DFT results

cubic diamond (carbon), point defect Cr_C, total magnetization (μB): 2 for q = 0, 1 for q = -1 by HSE06 => mass-weighted displacement ΔQ between charge states 0 and -1 0.18 amu^½ Å, ΔR_max between charge states 0 and -1 0.01 Å
beta-Si3N4 (P63/m), C on Si's site next to Ti on Si's site, net spin 0 μB at charge 0 and 1 μB at charge -1, in a metastable form at charge -1 by r2SCAN => mass-weighted displacement ΔQ between charge states 0 and -1 1.16 amu^½ Å, ΔR_max between charge states 0 and -1 0.12 Å
gallium nitride, Li_Ga–Al_Ga pair, total magnetization (μB): 2 for q = 0, 1 for q = -1 by HSE06 => mass-weighted displacement ΔQ between charge states 0 and -1 1.73 amu^½ Å, ΔR_max between charge states 0 and -1 0.16 Å
c-boron nitride, point defect Si_B, total magnetization (μB): 0 for q = +1, 1 for q = 0 by HISS (remark: one charge is never the lowest (negative U)) => mass-weighted displacement ΔQ between charge states +1 and 0 0.97 amu^½ Å, ΔR_max between charge states +1 and 0 0.14 Å
As vacancy near the pseudomorphic In0.5Ga0.5P/GaAs(001) interface, d = 7.7 Å from interface 1 into GaAs, NN: 4 Ga by HSE06 (remark: one site in one model; one charge is only metastable; this method missed its lab check) => mass-weighted displacement ΔQ between charge states +3 and +1 14.6 amu^½ Å
monoclinic zirconia (P2_1/c, no. 14), point defect Pt_Zr, net magnetization 1 μB (q = -3), 0 μB (q = -4), metastable geometry for q = -3 by HISS (remark: it has rearranged away from the named sites; one charge is never the lowest (negative U)) => mass-weighted displacement ΔQ between charge states -3 and -4 4.91 amu^½ Å, ΔR_max between charge states -3 and -4 0.31 Å
2H-tungsten disulfide (P6_3/mmc, no. 194), point defect Vac_W, total magnetization (μB): 0 for q = 0, 1 for q = -1 by HISS => mass-weighted displacement ΔQ between charge states 0 and -1 1.52 amu^½ Å, ΔR_max between charge states 0 and -1 0.06 Å
O interstitial near the interface between Al2O3 and As-terminated In0.5Ga0.5As(001), 0.4 Å into the In0.5Ga0.5As from interface 1, the upper As-terminated (001) face of In0.5Ga0.5As against Al2O3, bonded to 3 Al at charge 0, bonded to 3 Al at charge -2 by HSE06 (remark: one site in one model; one charge is only metastable; the defect moves or rebonds away from this site; its depth differs with its charge; this method missed its lab check; includes rebonding) => mass-weighted displacement ΔQ between charge states 0 and -1 18.8 amu^½ Å
rutile SnO2 (P42/mnm), Au on Sn's site, net spin 1 μB at charge 0 and 2 μB at charge -1 by HSE06 (remark: the spin is unsure) => mass-weighted displacement ΔQ between charge states 0 and -1 1.78 amu^½ Å, ΔR_max between charge states 0 and -1 0.14 Å
aluminum nitride, Vac_N–Hf_Al pair, total magnetization (μB): 1 for q = -1, 0 for q = -2 by HISS => mass-weighted displacement ΔQ between charge states -1 and -2 1.24 amu^½ Å, ΔR_max between charge states -1 and -2 0.10 Å
4H-silicon carbide (P6_3mc, no. 186), Vac_C–F_C pair, both defects at cubic (k) sites of the C sublattice, net magnetic moment 0 μB at q = +3 and 1 μB at q = +2, not the lowest-energy form but a metastable one at q = +3 by DD-r2SCAN => mass-weighted displacement ΔQ between charge states +3 and +2 1.54 amu^½ Å, ΔR_max between charge states +3 and +2 0.19 Å
monoclinic hafnium oxide, O_i–H_i pair, net magnetization 1 μB (q = -2), 0 μB (q = -3), metastable geometry for q = -2 by DD-r2SCAN (remark: one charge is never the lowest (negative U); the pair isn't bound at some charges) => mass-weighted displacement ΔQ between charge states -2 and -3 3.05 amu^½ Å, ΔR_max between charge states -2 and -3 0.40 Å
Ge interstitial near the interface between HfO2/SiO2 and Si0.75Ge0.25(001) strained to Si, 7.0 Å into the Si0.75Ge0.25 from interface 4, the lower (001) face of Si0.75Ge0.25 against SiO2, bonded to 2 Ge + 4 Si at charge +2, bonded to 3 Si at charge -2 by HSE06 (remark: one site in one model; a metastable level; this method missed its lab check; includes rebonding) => mass-weighted displacement ΔQ between charge states +2 and +1 36.1 amu^½ Å
beta-gallium oxide, Vac_O–Ca_Ga pair, Ga site with 6 O neighbours at a mean 2.00 Å and O site with 3 Ga neighbours at a mean 1.87 Å, magnetic moment 1 μ_B at q = 0 and 0 μ_B at q = -1, metastable configuration at q = 0 by HSE06 (remark: one charge is never the lowest (negative U)) => mass-weighted displacement ΔQ between charge states 0 and -1 3.68 amu^½ Å, ΔR_max between charge states 0 and -1 0.28 Å
interstitial-type O defect near the boundary of non-crystalline HfO2 on non-crystalline In3GaZn2O8, 5.1 Å deep in the a-HfO2 layer measured from interface 1, with bonds to 3 Hf and 1 O when charged +2, and to 3 Hf when charged -2 by HSE06 (remark: one site in one model; includes a wider rearrangement of the stack; the defect moves or rebonds away from this site; this method missed its lab check; includes rebonding) => mass-weighted displacement ΔQ between charge states 0 and -2 12.4 amu^½ Å
theta-alumina, point defect N_O, 3-fold Al-coordinated O site, mean distance 1.83 Å, total magnetic moment 0 μB for q = +3 and 1 μB for q = +2 by r2SCAN (remark: it has rearranged away from the named sites; the same atoms are lower as another defect; one charge would lose its carrier to a band) => mass-weighted displacement ΔQ between charge states +3 and +2 4.56 amu^½ Å, ΔR_max between charge states +3 and +2 0.65 Å
bixbyite indium oxide (Ia-3, no. 206), point defect N_O, total magnetization (μB): 1 for q = +2, 0 for q = +1 by HSE06 (remark: one charge is never the lowest (negative U)) => mass-weighted displacement ΔQ between charge states +2 and +1 3.03 amu^½ Å, ΔR_max between charge states +2 and +1 0.23 Å
gallium arsenide, Vac_Ga–Si_As pair, total magnetization (μB): 0 for q = -2, 1 for q = -3 by DD-r2SCAN (remark: the pair isn't bound at some charges) => mass-weighted displacement ΔQ between charge states -2 and -3 2.15 amu^½ Å, ΔR_max between charge states -2 and -3 0.20 Å
tetragonal strontium titanate (I4/mcm, no. 140), point defect Pt_Ti, total magnetization (μB): 1 for q = +1, 0 for q = 0 by HSE06 (remark: depends on the cell's size; may include a distortion of the host itself) => mass-weighted displacement ΔQ between charge states +1 and 0 1.41 amu^½ Å, ΔR_max between charge states +1 and 0 0.06 Å
N replacing O near the interface of an amorphous Al2O3 layer on amorphous InGaZn4O7, within a-Al2O3, 5.2 Å beyond interface 1, first shell of 3 Al by HSE06 (remark: one site in one model; a metastable level; this method missed its lab check; includes rebonding) => mass-weighted displacement ΔQ between charge states +1 and 0 6.8 amu^½ Å
HZO (Pc, no. 7), H_i–Al_Zr pair, total magnetization (μB): 1 for q = +1, 0 for q = 0 by DD-r2SCAN (remark: the same atoms are lower as another defect) => mass-weighted displacement ΔQ between charge states +1 and 0 3.04 amu^½ Å, ΔR_max between charge states +1 and 0 0.29 Å
Zr replacing Al near the interface of an amorphous ZrO2 layer on amorphous Al2O3, within a-Al2O3, 1.0 Å beyond interface 1, first shell of 5 O by HSE06 (remark: one site in one model; the glass itself may hold the carrier; not converged with the cell's size; this method missed its lab check; includes rebonding) => mass-weighted displacement ΔQ between charge states +1 and -1 10.2 amu^½ Å
magnesium oxide, point defect Tc_Mg, total magnetization (μB): 2 for q = +3, 3 for q = +2 by r2SCAN (remark: one charge would lose its carrier to a band) => mass-weighted displacement ΔQ between charge states +3 and +2 0.94 amu^½ Å, ΔR_max between charge states +3 and +2 0.08 Å
IGZO (P2/m, no. 10), Vac_Zn–Sn_In pair, cations ordered, In site, first shell of 6 O with mean distance 2.19 Å, m_tot = 1 μB at q = 0 and 0 μB at q = -1 by HISS (remark: one charge is never the lowest (negative U)) => mass-weighted displacement ΔQ between charge states 0 and -1 4.23 amu^½ Å, ΔR_max between charge states 0 and -1 0.29 Å